TiRuRhIn (space group F-43m), (110) surface, 6.6 Å film | PBEsol | density of states within about 0.2 eV of the Fermi level: 0.692 states/eV per atom
orthorhombic Sc₃Mn₂PdGe₃ (010) surface (space group Amm2), 22.5 Å film | HSE03 (remark: not the ground state) | density of states within about 0.2 eV of the Fermi level: 0.353 states/eV per atom | spin polarisation near the Fermi level: 13.03 % | largest spin moment on one atom: 4.123 μB